The vacancy-Hf pair (Vac_Al–Hf_Al) in sapphire (Al₂O₃) (charge -1, spin 1/2, about C1 symmetry, nucleus: O with 3 Al at 1.76 to 1.84 Å, 2.7 Å from the atom with the most spin) was studied in HSE06, where its isotropic ¹⁷O hyperfine coupling a equals -4.02 MHz, its axial ¹⁷O hyperfine coupling b (A∥ = a + 2b) equals -4.17 MHz, its quadrupole coupling eQVzz/h of ¹⁷O equals 3.87 MHz, its field-gradient asymmetry η equals 0.14, its net spin on the atom (in its Voronoi cell) equals 0.021 electrons and its net s spin on the atom (in its PAW sphere) equals 0.001 electrons.

Mg on Hf's site next to Ta on Hf's site in monoclinic HfO2 (P21/c) (charge 0, spin 1/2, about C1 symmetry, nucleus: O with 1 Mg at 2.16 Å and 2 Hf at 2.17 to 2.23 Å, with the most spin) was studied in PBEsol on HSE06 geometries (remark: this charge is never the stable one), where its isotropic ¹⁷O hyperfine coupling a equals -21.5 MHz, its axial ¹⁷O hyperfine coupling b (A∥ = a + 2b) equals -87.5 MHz, its quadrupole coupling eQVzz/h of ¹⁷O equals -9.65 MHz and its net spin on the atom (in its Voronoi cell) equals 0.605 electrons.

The Sc-Sc pair (Sc_Zr–Sc_Zr) in monoclinic ZrO₂ (P2₁/c) (charge -1, spin 1/2, about C1 symmetry, nucleus: O with 2 Zr at 2.04 to 2.13 Å and 1 Sc at 2.06 Å, 2.84 Å from the atom with the most spin) was studied in PBEsol on HSE06 geometries (remark: this charge is never the stable one), where its isotropic ¹⁷O hyperfine coupling a equals -4.78 MHz, its axial ¹⁷O hyperfine coupling b (A∥ = a + 2b) equals -10.8 MHz, its quadrupole coupling eQVzz/h of ¹⁷O equals -1.32 MHz and its net spin on the atom (in its Voronoi cell) equals 0.070 electrons.

The Ti-Li pair (Ti_Mg–Li_Mg) in cubic MgO (Fm-3m) (charge 0, spin 1/2, about Cs symmetry, nucleus: O with 1 Ti at 2.07 Å and 5 Mg at 2.12 to 2.20 Å, 2.07 Å from the atom with the most spin) was studied in DD-PBE0 on HSE06 geometries, where its isotropic ¹⁷O hyperfine coupling a equals 1.86 MHz, its axial ¹⁷O hyperfine coupling b (A∥ = a + 2b) equals -0.27 MHz, its quadrupole coupling eQVzz/h of ¹⁷O equals -0.42 MHz and its net spin on the atom (in its Voronoi cell) equals -0.004 electrons.

Within DD-PBE0 on HSE06 geometries, the Y-La pair (Y_Hf–La_Zr) in HfZrO₄ (Pc) (polar orthorhombic phase, Hf and Zr in alternate (001) planes, charge -1, spin 1/2, about C1 symmetry, nucleus: O with 1 Zr at 2.10 Å, 2 Hf at 2.12 to 2.28 Å and 1 La at 2.45 Å, 4.7 Å from the atom with the most spin) (remark: this charge is never the stable one) is found to have an isotropic ¹⁷O hyperfine coupling a of -2.92 MHz, an axial ¹⁷O hyperfine coupling b (A∥ = a + 2b) of -2.71 MHz, a quadrupole coupling eQVzz/h of ¹⁷O of -1.52 MHz and a net spin on the atom (in its Voronoi cell) of 0.015 electrons.

Tc on the Si site in alpha-quartz SiO₂ (P3₂21) (charge +1, spin 1, about C2 symmetry, nucleus: O with 1 Si at 1.67 Å and 1 Tc at 1.80 Å, 1.8 Å from the atom with the most spin, mean of 2 alike) was studied in DD-PBE0 on HSE06 geometries, where its isotropic ¹⁷O hyperfine coupling a equals -8.81 MHz, its axial ¹⁷O hyperfine coupling b (A∥ = a + 2b) equals 7.32 MHz, its quadrupole coupling eQVzz/h of ¹⁷O equals -5.69 MHz and its net spin on the atom (in its Voronoi cell) equals 0.142 electrons.

The Sn-Li pair (Sn_Ga–Li_Ga) in beta-Ga₂O₃ (C2/m) (charge 0, spin 1/2, on the Ga site with 6 O at a mean 2.00 Å and the Ga site with 6 O at a mean 2.00 Å, about C1 symmetry, nucleus: O with 3 Ga at 1.84 to 1.96 Å, 2.98 Å from the atom with the most spin) was studied in PBEsol on HSE06 geometries, where its isotropic ¹⁷O hyperfine coupling a equals -5.59 MHz, its axial ¹⁷O hyperfine coupling b (A∥ = a + 2b) equals -8.64 MHz, its quadrupole coupling eQVzz/h of ¹⁷O equals 4.18 MHz and its net spin on the atom (in its Voronoi cell) equals 0.054 electrons.